First-principles data

| crystal | symmetry | functional | remark | energy of mixing ΔE_mix (reference states: MgScCu2 and InScCu2, both in space group Fm-3m) [meV atom⁻¹] |
|---|---|---|---|---|
| orthorhombic Mg2InSc3Cu6 | No. 71 | optB88-vdW | doubtful: it includes the strain energy of another functional's geometry | -1.463 |